nitrogen at the Σ13 (510)[001] symmetric tilt boundary of face-centered cubic Cu, area per solute atom of 0.98 nm² by r²SCAN (remark: not checked against measurements) → ΔEFS, interstitial solute from bulk Cu to the cleaved surface, solute not relocated after cleavage (negative if bound) -1.54 eV
C at the Cu/rock-salt TaN coincidence interface (Cu(111) ∥ TaN(111), Ta-terminated), solute coverage 1 atom per 0.72 nm², 13:9 coincidence cell, 13.9° rotation, TaN strained -2.3% and -2.3% by r²SCAN (remark: not checked against measurements; an idealized interface, with no sites tried inside the TaN; the partner has distorted; the conductor would break within itself first) → EFS^seg, bulk Cu interstitial site to TaN fracture surface (negative if bound) -3.45 eV